Calculated properties

1. 6H-ZnS, -1.5% [0001] uniaxial strain: DFT-PBE lowest zone-center optical phonon frequency (negative if imaginary) 41.84 1/cm, ε<sub>∞</sub> (isotropic average) 5.925 [observed: unstrained ZnS (cubic, F-43m): electronic permittivity 5.1 (298 K)]
2. MgHfSb<sub>2</sub> (magnesium hafnium antimonide) (space group R-3m, rhombohedral): PET-OMAD-S (machine-learned potential) lowest zone-center optical phonon frequency (negative if imaginary) 99.81 1/cm
3. beta-MoSi<sub>2</sub>, +1.6% [1-100] uniaxial strain: PET-OMAD-S (machine-learned potential) lowest zone-center optical phonon frequency (negative if imaginary) 182.0 1/cm
4. LiRhAl2 (space group Fm-3m), -1% biaxial strain in the (001) plane: DFT-PBEsol lowest zone-center optical phonon frequency (negative if imaginary) 214.9 1/cm
5. BaCaTi<sub>2</sub>O<sub>6</sub> (barium calcium titanium oxide) (space group Amm2, orthorhombic), (001) biaxial strain, ε = -1%: DFT-PBE lowest zone-center optical phonon frequency (negative if imaginary) 49.74 1/cm, ε<sub>∞</sub> (isotropic average) 5.689, polarization-averaged long-wavelength refractive index 2.385
6. MnB<sub>2</sub> (manganese boride) (space group P6/mmm, hexagonal), (11-20) biaxial strain, ε<sub>∥</sub> = -3.6%, ε<sub>⊥</sub> = 0: MACE-MPA-0 (machine-learned potential) (remark: not the ground state) lowest zone-center optical phonon frequency (negative if imaginary) 406.2 1/cm
7. Ba<sub>2</sub>CuTe<sub>3</sub> (barium copper telluride) (space group P-6, hexagonal): SevenNet-l3i5 (machine-learned potential) lowest zone-center optical phonon frequency (negative if imaginary) 24.77 1/cm
8. trigonal Se, (10-10) biaxial strain, ε<sub>∥</sub> = -3.6%, ε<sub>⊥</sub> = 0: PBE+D3(BJ) lowest zone-center optical phonon frequency (negative if imaginary) 141.8 1/cm